1. fcc Cu: LDA bulk modulus 187 GPa; vs measured: bulk modulus = 140 GPa (cold-drawn)